Computed values

orthorhombic Ge1 Mn1 O4 (#65), temperature: 300, mass of: Mn, mass: 28.1 by Boltzmann equation in r²SCAN, with Mn's mass set to 28.1 (remark: without scattering by spins) => r2SCAN lattice thermal conductivity κ$_{lat}$ in the b direction at 300 K from the Boltzmann transport equation with one element's mass altered 32.53 W/(m·K), lattice thermal conductivity along the c axis at 300 K (BTE, r2SCAN, one element's mass modified) 64.07 W/(m·K)
tetragonal Co1 S4 Zn3 (#121), temperature: 300, mass of: S, mass: 40.0 by Boltzmann equation in r²SCAN, with S's mass set to 40 (remark: without scattering by spins) => r2SCAN lattice thermal conductivity κ$_{lat}$ in the b direction at 300 K from the Boltzmann transport equation with one element's mass altered 36.13 W/(m·K), lattice thermal conductivity along the c axis at 300 K (BTE, r2SCAN, one element's mass modified) 35.26 W/(m·K)
chalcopyrite CdSnAs$_2$, temperature: 300, mass of: As, mass: 16.0 by Boltzmann equation in r²SCAN, with As's mass set to 16 (remark: without scattering by electrons) => r2SCAN lattice thermal conductivity κ$_{lat}$ in the b direction at 300 K from the Boltzmann transport equation with one element's mass altered 11.11 W/(m·K), lattice thermal conductivity along the c axis at 300 K (BTE, r2SCAN, one element's mass modified) 11.14 W/(m·K)